crystal  space group  method  remark  mixing energy relative to AuSb2F12 and AuBi2F12 in the P-1 structure [meV atom⁻¹]
AuBiSbF12  P1  rev-vdW-DF2  doubtful: the cell and its end members may not have kept one structure  20.02